Q: What does r²SCAN give for tetragonal LaIr4In2Ge4 (space group I-42m, #121)?
A: The field gradient Vzz (La) is 5.93 ×10²¹ V/m², the field gradient's asymmetry (La) is 0.00, the quadrupole coupling size (La) is 29.5 MHz, the highest NQR line (La) is 6.33 MHz, the field gradient Vzz (In) is 22.5 ×10²¹ V/m² and the field gradient's asymmetry (In) is 0.82.

Task: estimate the r²SCAN result for orthorhombic RuRh2Al8 (space group Immm, #71).
Answer: field gradient Vzz (Ru) -5.20 ×10²¹ V/m², field gradient's asymmetry (Ru) 0.35, quadrupole coupling size (Ru) 57.8 MHz, highest NQR line (Ru) 16.9 MHz, field gradient Vzz (Rh) 6.75 ×10²¹ V/m² and field gradient's asymmetry (Rh) 0.71

Q: What does r²SCAN give for orthorhombic SrNi (space group Cmcm, #63)?
A: The field gradient Vzz (Sr) is -4.49 ×10²¹ V/m², the field gradient's asymmetry (Sr) is 0.42, the quadrupole coupling size (Sr) is 33.1 MHz, the highest NQR line (Sr) is 5.44 MHz, the field gradient Vzz (Ni) is 2.82 ×10²¹ V/m² and the field gradient's asymmetry (Ni) is 0.16.

Q: What does r²SCAN give for trigonal TlAlMo2O8 (space group P-3m1, #164)?
A: The field gradient Vzz (Tl) is -8.72 ×10²¹ V/m², the field gradient's asymmetry (Tl) is 0.00, the field gradient Vzz (Al) is -0.063 ×10²¹ V/m², the field gradient's asymmetry (Al) is 0.00, the quadrupole coupling size (Al) is 0.223 MHz and the highest NQR line (Al) is 0.067 MHz.

Task: estimate the r²SCAN result for orthorhombic CoGa3 (space group Cmcm, #63).
Answer: field gradient Vzz (Co) 5.71 ×10²¹ V/m², field gradient's asymmetry (Co) 0.07, quadrupole coupling size (Co) 58.0 MHz and highest NQR line (Co) 12.4 MHz

Task: estimate the r²SCAN+rVV10 result for monoclinic Zr3PTe3 (space group P2_1/m, #11).
Answer: field gradient Vzz (P) -0.24 ×10²¹ V/m² and field gradient's asymmetry (P) 0.74

Q: What does r²SCAN+U give for LiFe(SeO4)Cl (space group P21/m)?
A: The field gradient Vzz (Li) is -0.088 ×10²¹ V/m², the field gradient's asymmetry (Li) is 0.57, the quadrupole coupling size (Li) is 0.085 MHz, the highest NQR line (Li) is 0.045 MHz, the field gradient Vzz (Fe) is 17.5 ×10²¹ V/m² and the field gradient's asymmetry (Fe) is 0.24.

Q: What does r²SCAN give for monoclinic AlAmTaO5 (space group C2/c, #15)?
A: The field gradient Vzz (Al) is 0.60 ×10²¹ V/m², the field gradient's asymmetry (Al) is 0.81, the quadrupole coupling size (Al) is 2.14 MHz, the highest NQR line (Al) is 0.585 MHz, the field gradient Vzz (Ta) is 18.5 ×10²¹ V/m² and the field gradient's asymmetry (Ta) is 0.60.

Task: estimate the r²SCAN result for rhombohedral LaSc2Au4Zn (space group R-3m, #166).
Answer: field gradient Vzz (La) -7.56 ×10²¹ V/m², field gradient's asymmetry (La) 0.00, quadrupole coupling size (La) 37.6 MHz, highest NQR line (La) 8.06 MHz, field gradient Vzz (Sc) 4.95 ×10²¹ V/m² and field gradient's asymmetry (Sc) 0.00

Q: What does r²SCAN give for Hf4ZrN6 (space group Cmcm)?
A: The field gradient Vzz (Zr) is 17.1 ×10²¹ V/m², the field gradient's asymmetry (Zr) is 0.78, the quadrupole coupling size (Zr) is 72.7 MHz and the highest NQR line (Zr) is 19.9 MHz.

Q: What does r²SCAN give for Ti4Ru3Al (space group Pmmm)?
A: The field gradient Vzz (Al) is -0.36 ×10²¹ V/m², the field gradient's asymmetry (Al) is 0.97, the quadrupole coupling size (Al) is 1.28 MHz and the highest NQR line (Al) is 0.339 MHz.

Task: estimate the r²SCAN result for monoclinic La2Co2Zn3 (space group C2/m, #12).
Answer: field gradient Vzz (La) 10.3 ×10²¹ V/m², field gradient's asymmetry (La) 0.35, quadrupole coupling size (La) 51.3 MHz, highest NQR line (La) 10.8 MHz, field gradient Vzz (Co) -2.20 ×10²¹ V/m² and field gradient's asymmetry (Co) 0.33

Q: What does r²SCAN+rVV10 give for rhombohedral KSn2P2 (space group R-3m, #166)?
A: The field gradient Vzz (K) is -1.71 ×10²¹ V/m², the field gradient's asymmetry (K) is 0.00, the quadrupole coupling size (K) is 2.49 MHz, the highest NQR line (K) is 1.25 MHz, the field gradient Vzz (Sn) is -5.53 ×10²¹ V/m² and the field gradient's asymmetry (Sn) is 0.00.

Task: estimate the r²SCAN+rVV10 result for orthorhombic FrRbSb3 (space group Fmmm, #69).
Answer: field gradient Vzz (Fr) 13.7 ×10²¹ V/m², field gradient's asymmetry (Fr) 0.13, field gradient Vzz (Rb) 1.77 ×10²¹ V/m², field gradient's asymmetry (Rb) 0.78, quadrupole coupling size (Rb) 5.71 MHz and highest NQR line (Rb) 3.13 MHz

Q: What does r²SCAN give for rhombohedral LaMg3Co8 (space group R3m, #160)?
A: The field gradient Vzz (La) is -4.98 ×10²¹ V/m², the field gradient's asymmetry (La) is 0.00, the quadrupole coupling size (La) is 24.8 MHz and the highest NQR line (La) is 5.31 MHz.

Q: What does r²SCAN+U give for orthorhombic NiTa2O6 (space group Pbcn, #60)?
A: The field gradient Vzz (Ni) is -1.31 ×10²¹ V/m², the field gradient's asymmetry (Ni) is 0.08, the quadrupole coupling size (Ni) is 5.12 MHz, the highest NQR line (Ni) is 2.56 MHz, the field gradient Vzz (Ta) is 16.0 ×10²¹ V/m² and the field gradient's asymmetry (Ta) is 0.50.